## low-density amorphous InGaZnO₄ (5.53 g/cm³), O atom (bonded to 2 In and 2 Zn; 3.28 Å from the defect) at an O vacancy with one H 3.2 Å away (charge -1; as H on metal; the missing O was bonded to 3 In and 1 Ga; the metals nearest to the vacant site are Zn at 1.4 Å, In at 1.8 Å, In at 2.3 Å, Ga at 3.0 Å and Ga at 3.5 Å)
r2SCAN results
remark: not checked against measurements; a learned potential made the glass; metals trap two of the electrons, and in HSE06 such forms are almost never as stable as charge +1; includes a lasting rearrangement of the glass; without the cell's charged background, about 0.2 eV higher per unit of positive charge; with the core hole its sign may differ
O 1s binding energy shift in the initial-state approximation, relative to the O mean in the pristine film: -0.54 eV
initial-state contribution to the O 1s binding energy shift, referenced to the same atom with no defect present: -0.19 eV

## monoclinic zirconium(IV) oxide, La_Zr-Cl_O associate, charge -1, spin 1/2, on the O site with 3 Zr at a mean 2.09 Å, about C1 symmetry, nucleus: O with 4 Zr at 2.11 to 2.38 Å, 2.13 Å from the atom with the most spin
r2SCAN on HSE06 geometries results
remark: the sign means little, as η is near 1
electric quadrupole interaction constant eQV_zz/h of O-17: 0.48 MHz

## amorphous In-Zn-O with In:Zn = 1:5, O atom (bonded to 4 Zn; 2.83 Å from the defect) at an O vacancy with one H 4.0 Å away (charge -1; as H on metal; the missing O was bonded to 4 Zn; the metals nearest to the vacant site are In at 1.9 Å, Zn at 2.0 Å, Zn at 2.0 Å, Zn at 2.0 Å and In at 3.2 Å)
HSE06 on r2SCAN geometries results
remark: such values missed their lab check; a learned potential made the glass; it may ionize in a larger cell; metals trap two of the electrons, and in HSE06 such forms are almost never as stable as charge +1
nuclear quadrupole coupling constant C_Q of ¹⁷O: 2.46 MHz

## interstitial molecular O₂ in amorphous In-Ga-Zn-O with In:Ga:Zn of 2:1:3, mean of void-adjacent sites
r2SCAN results
remark: a learned potential made the glass; not checked against measurements, and a related check on crystals missed
effective correlation energy U_eff: -0.01 eV

## Sb-substituted InGaZnO₄ (R3m, 11.1% of the Ga sublattice, 1.4×10²¹ cm⁻³), Ga/Zn layer-ordered crystal, charge-neutral dopants repeated periodically, cell at the pristine-host r2SCAN lattice, dopant site symmetry m (Cs)
r2SCAN results
remark: not checked against measurements; another form is close in energy, and other methods may prefer it
average relative lattice constant change expected on relaxing the supercell: 0.642 %
relative change in lattice parameter c on relaxing the cell: 0.509 %
strain ⊥ c expected on cell optimisation: 0.708 %
dopant lattice expansion coefficient β = (Δa/a)/N: 4.71 Å^3
computed energy gap change attributable purely to doping-induced lattice strain: -0.071 eV

## diamond cubic elemental silicon in Fd3̄m, Rhᵢ, charge +1, spin 1, about Td symmetry, nucleus: Si with 4 Si at 2.36 to 2.40 Å and 1 Rh at 2.75 Å, 2.75 Å from the atom with the most spin, mean of 6 alike
r2SCAN on HSE06 geometries results
remark: rough, as it's sensitive to the k-mesh; the isotropic part lacks core polarization
isotropic HFCC of ²⁹Si: -3.47 MHz
silicon-29 dipolar hyperfine coupling constant (A∥ − A_iso)/2: -2.40 MHz

## hydroxylated m-HfO₂(1̄11) with 2.3 terminal and 2.3 bridging OH groups per nm², band of the Hf-O stretch of O bonded to Hf and Ta (mixed with the antisymmetric Hf-O stretch of O bonded to three Hf and Ta; one mode per cell) at the reacting site after the step O-H* + TaCl5 → O-TaCl4* + HCl, cell area 1.3 nm²
rev-vdW-DF2 results
remark: such values missed their lab check in r2SCAN+rVV10; the product may have lower forms
harmonic frequency: 531 cm-1

## amorphous HfO2 on amorphous SiO2, Hf atom (bonded to 1 H at 1.90 Å and 6 O at 1.98 to 2.50 Å; bonded to the added H; 3.5 Å into the amorphous HfO2 from the interface) at interstitial H (charge -1; 2.9 Å into the amorphous HfO2 from the interface) in a stack
HSE06 ΔSCF results
remark: atoms' shifts narrowly missed their lab check; one small model of the interface; includes a wider rearrangement of the stack; the frozen core made Hf's shifts 21% too large in test molecules
Hf 4f core-level shift relative to the same atom in the defect-free structure: -0.48 eV

## rhombohedral perovskite lanthanum aluminium oxide, Hf_Al
r2SCAN results
Q_Bader(Hf), q = +1: 2.62 e

## perovskite BaTiO₃ with 1 Zn and 2 Ta both substituting for Ti per 8 formula units, most favorable arrangement found, cell and ions relaxed, space group Cm (No. 8), referred to pseudo-cubic axes a ≤ b ≤ c
PBEsol on r2SCAN+rVV10 geometries results
remark: this method missed its lab check
high-frequency dielectric constant along a: 5.58
high-frequency dielectric constant along b: 5.55
ε_∞ along c: 5.55

## tetragonal germanium(IV) oxide, Tc_Ge, M_tot = 2 μ_B at q = +1, M_tot = 3 μ_B at q = 0
DD-r2SCAN results
remark: such values missed their lab check
photoluminescence linewidth at 0 K for recombination of a conduction-band electron with the defect in charge state +1: 0.64 eV

## an adatom of Ni on free-standing monolayer arsenene (buckled honeycomb)
HSE06 results
equilibrium charge state at midgap: 0.00 e
most positive stable charge state: 1 e
smallest stable q (signed): -1 e